Computed values

Mg3NbFe8 (space group Cm, #8), Pt(Fe) center (site 3 of 4), site fraction 1/24; r²SCAN; density of states within about 0.4 eV of the Fermi level: 0.666 states/eV per atom; spin polarisation near the Fermi level: -35.01 %; net spin moment of the cell: 51.23 μB; largest spin moment on one atom: 2.717 μB
Sr2CoPdN (space group P4/mmm); r2SCAN+rVV10+SOC; density of states within about 0.4 eV of the Fermi level: 0.427 states/eV per atom
Sr5Ga5Bi (space group P-6m2, #187); HSE06; density of states within about 0.4 eV of the Fermi level: 0.205 states/eV per atom
PtNb2Se6 (space group C2/m), neutral O interstitial, 27-atom cell; PBEsol; density of states within about 0.4 eV of the Fermi level: 0.243 states/eV per atom